DFT results

HSE06 on r2SCAN geometries predicts that an H atom (neighbours Ga at 1.61 Å (which has 4 O), In at 2.03 Å (5 O); nearest O at 2.48 and 2.65 Å) at an O vacancy holding one H (charge +1; as H on metal; the missing O was bonded to 1 In and 2 Ga; nearest metals Ga at 1.5 Å, Ga at 2.0 Å, In at 2.5 Å, In at 3.2 Å and Ga at 3.6 Å) in a-InGaZnO4 cooled at a rate of 3 × 10¹² K/s (remark: such values missed their lab check, which had only other elements; a learned potential made the glass; includes a lasting rearrangement of the glass) has a NQCC C_Q for ²H of 0.094 MHz and a quadrupole asymmetry parameter η of 0.08.